- VWSe2Te2 (space group P-6m2): HSE06 theoretical band gap 0.53 eV
- TiMoN (space group P4/nmm): r²SCAN+rVV10 energy of formation -1.24 eV/atom
- InAsO4 (space group I41/a): HSE06 volume 10.9 Å³/atom
- CSi3 (space group P2/m): GFN1-xTB (tight binding) (remark: doubtful: it relaxed to a cell whose proportions differ from the given one's by over 8%) volume 15.0 Å³/atom
- LaGaAl (space group C2/m): HSE06 energy of formation -0.66 eV/atom
- SnGe2N4 (space group Imma), +1% equibiaxial strain in (010): r²SCANh theoretical band gap 1.84 eV
- PbGeSi2O8 (space group Immm): r2SCAN density 6.649 g/cm³, mean distance to the nearest neighbour 1.833 Å, lattice constant a 5.837 Å, lattice constant b 6.185 Å, lattice constant c 6.419 Å, mean distance from the Pb site to its 6 nearest neighbours 2.083 Å
- SrCaMgSe3 (space group C2/c): r²SCAN+D3(BJ)-ATM volume 25.5 Å³/atom
- Zr6CO5 (space group P4/mmm): PBEsol phonon-limited resistivity at 300 K 38.4 μΩ cm
- CaNi2Si (space group P63/mmc): r²SCAN-L energy of formation -0.53 eV/atom
- YbWF6 (space group Fm-3m): HSE06 (remark: doubtful: the result may have an error that comes from the set-up or the analysis) lowest optical phonon at the zone centre (negative if imaginary) -1548 cm⁻¹
- LiRuF6 (space group P312), +2.4% equibiaxial strain in (0001): HSE06 lattice constant a 5.072 Å, lattice constant c 4.615 Å, density 3.585 g/cm³, mean distance to the nearest neighbour 1.891 Å, shortest distance from Ru to its first shell of neighbours 1.857 Å, longest distance from Ru to its first shell of neighbours 1.857 Å
- TiTeHBr (space group R3m), fixed ZrTeHBr cell: rVV10 (remark: without LO-TO splitting) top optical phonon 831 cm-1
- ordered BaAl0.5Ga1.5Te4 (space group P-42m): HISS (remark: doubtful) hole mass (harmonic mean over directions) 0.324 m_e
- Ba2Co2OSe2F2 (space group I4/mmm): HSE06 volume 19.0 Å³/atom
- NbPd2 (space group I4/mmm): LDA density of states within about 0.2 eV of the Fermi level 0.721 states/eV per atom, mean Fermi velocity 3.267 10⁵ m/s